NH2/NH-terminated amorphous Si3N4 (4.3 NH2/nm², 4.3 NH/nm²), tetrakis(dimethylamido)titanium adsorbed on a full inhibitor layer of acetylacetone (enol) (bound by Hacac + NH2* → C5H7O2* + NH3; 3.4 per nm²), less one molecule per cell,, 1.16 nm² supercell by r2SCAN+rVV10 (remark: one patch of a glass that a learned potential made; the slab has a lower form) → shortest distance from the molecule's Ti to an inhibitor's O 2.27 Å, height of the precursor's Ti above the undisturbed layer's top heavy atom 2.5 Å, net Bader charge of the adsorbed molecule -0.01 e